Calculated properties

At the HSE06 level, an O vacancy with added 2 H near the interface of SiO2 on the polar faces of GaN (2.5 Å into the amorphous SiO2 from interface 1, the Ga face, (0001), of GaN against SiO2) (remark: one site in one model; the defect moves or rebonds away from this site; the passivant doesn't stay bonded at the defect; not checked against measurements) shows an E_b relative to 2 isolated H atoms (E_b > 0 if bound), E_F at the valence band maximum of GaN of 8.45 eV.